a thermal average over PBEsol's bands (fitted to HSE06's) run on MgZn5O6 (P31m), carriers: electrons finished: electron conductivity effective mass (HSE06) = 0.287 m0
a thermal average over PBEsol's bands (fitted to HSE06's) run on Sr2OBr2 (Ibam), carriers: electrons finished: electron conductivity effective mass (HSE06) = 0.359 m0
a thermal average over PBEsol's bands (fitted to HSE06's) run on β-gallium monoselenide (P63/mmc), carriers: electrons finished: electron conductivity effective mass (HSE06) = 0.197 m0
a thermal average over PBEsol's bands (fitted to HSE06's) run on ordered Mg0.75Zn0.25O (Pm-3m), carriers: electrons finished: electron conductivity effective mass (HSE06) = 0.311 m0
a thermal average over PBEsol's bands (fitted to HSE06's) run on ordered Na0.5Li0.5O (P63/mmc), carriers: electrons finished: electron conductivity effective mass (HSE06) = 0.597 m0
a thermal average over PBEsol's bands (fitted to HSE06's, with spin-orbit coupling) run on PbBiTeI3 (P3m1), carriers: electrons finished: electron conductivity effective mass (HSE06) = 0.413 m0
a thermal average over PBEsol's bands (fitted to HSE06's) run on Rb2ScInO4 (Pmma) finished: electron conductivity effective mass (HSE06) = 0.362 m0
a thermal average over PBEsol's bands (fitted to HSE06's) run on RbSmSe2 (R-3m), carriers: both finished: electron conductivity effective mass (HSE06) = 0.533 m0, hole conductivity effective mass (HSE06 bands) = 0.734 m0
a thermal average over PBEsol's bands (fitted to HSE06's) run on BeNH (beryllium imide) (P4/nmm), carriers: electrons finished: electron conductivity effective mass (HSE06) = 0.498 m0